Q: What does rev-vdW-DF2 give for an ordered monolayer of the sulfonic acid C4H10O3S (R-SO3H → RSO3* + ½ H2, R = butyl) on pristine Cu(111) (surface density 5.21 molecules per nm², 2 in each cell) (remark: this kind of calculation missed its lab check; such tilts were far too large)?
A: The mean tilt of the tails from the surface normal is 27 degrees.

Task: estimate the rev-vdW-DF2 result for an ordered monolayer of the aminosilane C15H35NSi (O-H* + R-SiMe2(NMe2) → O-SiMe2R* + HNMe2, R = undecyl) on hydroxylated α-Al2O3(0001), with 15.3 bridging OH per nm² (3.41 molecules per nm², 2 per cell) (remark: this kind of calculation missed its lab check; such tilts were far too large).
Answer: mean tilt of the tails from the surface normal 49.5 degrees

Task: estimate the rev-vdW-DF2 result for an ordered monolayer of the phosphonic acid C11H25O3P (R-PO(OH)2 → RPO3H* + ½ H2, R = undecyl) on clean TiN(100) surface (surface density 3.2 molecules per nm², 2 in each cell) (remark: this kind of calculation missed its lab check; such tilts were far too large).
Answer: mean tilt of the tails from the surface normal 56 degrees

Task: estimate the rev-vdW-DF2 result for an ordered monolayer of the thiol C12H26S (R-SH → RS* + ½ H2, R = dodecyl) on pristine Au(111) (surface density 3.92 molecules per nm², 2 in each cell) (remark: this kind of calculation missed its lab check; without the metal adatoms that real thiolates bind; such tilts were far too large; without the herringbone reconstruction).
Answer: mean tilt of the tails from the surface normal 47 degrees